First-principles data

solid Rh(C9H15O2)3 (C9H15O2 has SMILES CCCCC(C(C)=O)=C(C)[O-]), molecular crystal, space group P-1, 2 formula units per primitive cell, hypothetical packing copied from the Co analogue | PBE0-D4//rev-vdW-DF2 (remark: the same calculation in rev-vdW-DF2 missed its lab check on differences between like compounds) | electronic energy change on sublimation (no vibrational terms): 173.5 kJ mol⁻¹ | ΔH_subl at 298 K (est., static energy less 2RT): 168.6 kJ mol⁻¹ | D4 London dispersion contribution to the sublimation energy (no vibrations): 202.1 kJ mol⁻¹
solid Mo(iPr-amd)(C5Me5)(C3H9NSi) (C3H9NSi has SMILES C[Si](C)(C)[N-2]), molecular crystal, space group P21/c, 8 formula units per primitive cell | r²SCAN+rVV10//rev-vdW-DF2 (remark: the same calculation in rev-vdW-DF2 missed its lab check on differences between like compounds) | electronic energy change on sublimation (no vibrational terms): 142.2 kJ mol⁻¹ | ΔH_subl at 298 K (est., static energy less 2RT): 137.3 kJ mol⁻¹